Calculated properties

* LiMg2Au (Fm-3m), wavelength: 633, thickness: 10: PBEsol CIE a* 25, color coordinate b* 17, CIE 1976 a,b chroma 30, solar absorption efficiency of a flat surface 23 %, T_vis (daylight, 10 nm thick film) 66 %, hyperbolic bandwidth 0.00 eV